DFT results

1. Si(111) with a monolayer of H (one on each outermost Si atom), etch step (*Si)3Si• + CH3Cl(g) → (*Si)3SiCl + CH3(g) (the dangling bond taking Cl from CH3Cl), 1.15 nm² surface cell: RPBE//r2SCAN+rVV10 (remark: not checked against measurements) adsorption energy before reaction (negative if bound) 0.14 eV, reaction energy (from the separated reactants to the separated products) -0.28 eV, reaction energy (from the separated reactants to the adsorbed products, before desorption) -0.26 eV, desorption energy of the gaseous product -0.02 eV
2. SiO2(101) (α-cristobalite, 4.9 F/nm²), etch step (*O)SiF3 + H2O(g) → *OH + SiF3(OH)(g) (H2O breaking the last Si-O back bond; once the site has reacted with 2 HF), 1.63 nm² surface cell: HSE06-D3(BJ)//r2SCAN+rVV10 (remark: not checked against measurements) adsorption energy before reaction (negative if bound) -0.50 eV, reaction energy (from the separated reactants to the separated products) 0.24 eV, reaction energy (from the separated reactants to the separated products, at the best site found) 0.17 eV, reaction energy (from the separated reactants to the adsorbed products, before desorption) -0.36 eV, desorption energy of the gaseous product 0.61 eV